At the DFT-PBEsol level, HgHfN₂ (P3m1, #156) shows a lowest optical phonon at the zone centre (negative if imaginary) of -59.45 cm⁻¹.
According to DFT-HSE06, ThCr2Si2-type BaPd₂As₂ has a density of states within about 0.2 eV of the Fermi level of 0.358 states/eV per atom.
According to DFT-PBEsol, Zn₂HgSSe₂ (Cmc2₁, #36) has an energy of formation of -0.52 eV per atom.
According to LAK, Fe5CoZn2 (Pbam) has a calculated band gap of 0.00 eV.
According to r²SCAN+D3(BJ)+SOC, C₂H₆Se₆ (P2₁/c, #14) has a mean electron mass of 1.43 electron masses.
At the HSEsol level, B3 magnesium selenide shows a calculated band gap of 3.52 eV. Measurements on it find a band gap of 4.05 eV (zinc blende, 300 K).
At the DFT-r2SCAN level, NbSTe (F4̄3m, #216) shows a volume of 25.1 Å³ per atom.
According to PET-OMat-S (machine-learned potential), Sr2Au4AgSn3 (P-4m2) (remark: without LO-TO splitting) has a top optical phonon of 172 cm⁻¹.
At the DFT-PBEsol level, ScAsO₃ (R3m, #160) shows a static permittivity of 9.9.
According to DFT-r2SCAN, BaCuPTe₄ (I4̄, #82) has a density of 4.774 g/cm³, a mean distance to the nearest neighbour of 2.655 Å, a lattice constant a of 7.857 Å, a lattice constant c of 8.365 Å and a mean distance from the Te site to its 2 nearest neighbours of 2.518 Å.
At the GAM level, Mo₇Co₆ (R3̄m, #166) shows a density of states within about 0.4 eV of the Fermi level of 1.168 states/eV per atom.
According to DFT-PBEsol, Hf₆NO (R3̄, #148) (remark: without LO-TO splitting) has a top optical phonon of 542 cm⁻¹.
According to DFT-HSE06, Pt₇Ni (Fm3̄m, #225) (ε = -3% along [111], all other strain components zero) (remark: doubtful: the cells may be in different spin or electronic states, so their differences needn't come from the stated change) has an energy relative to the unstrained cell of -57.52 meV/atom and a uniaxial stress, positive in tension of -15.64 GPa.
According to DFT-PBEsol, BaCu₂AlS₄ (I4̄2m, #121) has an energy of formation of -0.97 eV per atom.
According to r²SCAN+rVV10, C10H10Br2N2Pd (C2/m) has a calculated band gap of 2.26 eV.
According to DFT-r2SCAN, NaAu3HfTe4 (P-43m) has a mean electron mass of 0.14 electron masses.
According to PBEsol+SOC, Fe₃Pt (P2/m, #10) (in the Fe₃Ni lattice) has a density of states within about 0.2 eV of the Fermi level of 0.990 states/eV per atom, a largest spin moment on one atom of 2.416 μB and a largest orbital moment on one atom, in size of 0.055 μB. When unstrained Fe3Pt (Cu3Au type, Pm-3m) is measured, the ordered moment is 2.7 μB (for Fe, 4.2 K, atomically ordered).
According to DFT-PBEsol, ZrGe2 (P4/nmm) has an energy of formation of -0.45 eV per atom.
According to DFT-PBEsol, ErZrCo₂ (Fm3̄m, #225) ((110)-plane biaxial strain: -3%) has a volume of 15.7 Å³ per atom.
At the r²SCAN+rVV10 level, ordered VS₁.₅Se₀.₅ (P3m1, #156) (remark: doubtful: it includes the strain energy of another functional's geometry) shows an energy of formation of -1.04 eV per atom.
At the DFT-HSE06 level, Cd₄ZnHgSe₅Te (Cm, #8) ([001] axis strained uniaxially by -3%) shows a calculated smallest direct gap of 1.066 eV, an energy relative to the unstrained cell of 3.554 meV/atom and a uniaxial stress, positive in tension of -1.215 GPa.
At the DFT-PBEsol level, Pt₃Ni₂Al (Cmmm, #65) shows a lowest optical phonon at the zone centre (negative if imaginary) of 65.58 cm⁻¹.
According to DFT-r2SCAN, BaMg₃Ge₈O₂₀ (Pm, #6) has a mean electron mass of 0.32 electron masses.
At the M11-L level, Pd2Se (P63/mmc) shows a density of states within about 0.2 eV of the Fermi level of 0.563 states/eV per atom.